Calculated properties

AuNCO (Cmcm) by r²SCAN+D3(BJ) → calculated bandgap energy 1.38 eV
Ag₂NaRbTe₂ (P3̄m1, #164) by vdW-DF3-opt2 (remark: without LO-TO splitting) → highest optical phonon frequency at Γ 156 cm-1